First-principles data

r2SCAN+rVV10 run on α-cristobalite SiO2(101) surface with 4.9 single silanol groups per nm², band of the O-H stretch of weakly hydrogen-bonded OH bonded to Si (one mode per cell) at the reacting site after the step O-SiMe3* + GaMe3 → O-GaMe2* + SiMe4 (earlier: SiMe3(NMe2) binds at O-H and loses NMe2 as HNMe2), 1.6 nm² cell (remark: the product may have lower forms) finished: average length of the stretching bonds = 0.971 Å, longitudinal interatomic force constant (Cartesian IFC) of the bond = 45.9 eV/Å², HB length (H...O) = 2.24 Å